DFT results

formula & case & functional & remark & result \\
\hline
Ga at the coincidence heterointerface of Cu(111) on Si-terminated 3C-SiC(111) & 0.72 nm² of interface per solute atom, surface cell ratio 13:9, relative rotation 13.9°, residual SiC strain -1.4% / -1.4% & r2SCAN & not checked against measurements; an idealized interface, with no sites tried inside the SiC; the conductor would break within itself first; includes a transfer of charge that parted faces wouldn't have & E_seg,FS (solute, bulk Cu substitutional site to SiC fracture surface, negative if bound) -1.04 eV \\
Se at the coincidence-site-lattice interface Cu(111)/bcc Ta(110) & Γ = 1/0.78 atoms/nm², 14:10 interface supercell, twisted by 10.2°, Ta lattice strained 3.1% and -2.7% & r2SCAN & not checked against measurements; an idealized interface, with no sites tried inside the Ta; the conductor would break within itself first & E_seg^FS, solute from a bulk substitutional site in Cu to the Cu fracture surface (negative = binding) -2.34 eV \\
Al at the coincidence interface of Cu(111) with W(110) & one solute atom per 1.11 nm², matched at 10:8 surface cells, rotated by 5.3°, W strained by -0.3% and -2.3% & r2SCAN & not checked against measurements; an idealized interface, with no sites tried inside the W; the conductor would break within itself first & E_seg^FS, solute from a bulk substitutional site in Cu to the Cu fracture surface (negative = binding) -0.18 eV \\